We ran r2SCAN+rVV10+SOC on Hf2WSi2 (hafnium tungsten silicide) [P4/mbm, no. 127] and found that its average DOS within approximately ±0.2 eV of the Fermi level is 0.230 states/eV per atom.